Computed values

Q: What does DFT-r2SCAN give for monoclinic CsHSb2MoO9 [P2_1/c, No. 14]?
A: The average nearest-neighbor distance at the 4-coordinate Sb site is 1.956 Å.

Q: What does DFT-r2SCAN give for monoclinic SbGaS2Se [Cm, No. 8]?
A: The average nearest-neighbor distance at the 4-coordinate Sb site is 2.753 Å.

Task: estimate the DFT-HSE06 result for orthorhombic Cs3SbO4 [Imm2, No. 44] (remark: doubtful: two programs disagree under PBEsol).
Answer: average nearest-neighbor distance at the 4-coordinate Sb site 1.886 Å

Task: estimate the DFT-r2SCAN result for Ga6AlN2Sb5 [Cm].
Answer: average nearest-neighbor distance at the 4-coordinate Sb site 2.615 Å